Calculations on the reaction Rh(cod)(Cp)* → Rh(Cp)* + cod* on Rh(211) (cod: 1,5-cyclooctadiene) with optB88-vdW//rev-vdW-DF2 (remark: the same calculation in rev-vdW-DF2 missed its lab check; an adsorbate's ring lies on the surface, and has nearly left its metal; DFT didn't follow the whole path) yield an activation energy (Ea) relative to the adsorbed reactant state of 0.37 eV.